First-principles data

## elementary step *CH2CHC → *CHCHC + *H on tetragonal-phase MoSi2(110) with mixed Mo/Si termination
optB88-vdW//rev-vdW-DF2 results
remark: not checked against measurements
ΔE of reaction with adsorbates at infinite separation: 0.09 eV

## bare WC(0001), ending in W, etch step HBr(g) → Br (on 3 W) + H (on 3 W) (HBr breaking its H-Br bond), surface unit cell of 0.88 nm²
r²SCAN+rVV10 results
remark: not checked against measurements
reaction energy referenced to the separated reactants: -3.70 eV

## reaction Mo(acac)* + O* → Mo(CH3C(O)CHC(CH2)O)* + OH* on Mo(321), acac: acetylacetonate
rev-vdW-DF2 results
remark: this method puts whole depositions too far uphill
ΔE of reaction with adsorbates at infinite separation: 0.08 eV

## GeO2 in non-crystalline form, reaction Ge-O + H2 → Ge-H + H-O of one molecule with one Ge-O bond, representative scissile bond of 1.74 Å, attacked Ge center 4-fold coordinated by O, departing O 2-fold by Ge with a bond angle of 126°
r²SCAN on r²SCAN+rVV10 geometries results
remark: the same calculation in r2SCAN+rVV10 missed its lab check on reaction energies; a learned potential made the glass; reducing the cations instead may be far more favourable
reaction energy ΔE referenced to the isolated molecule and the bare glass, negative if favorable: 0.37 eV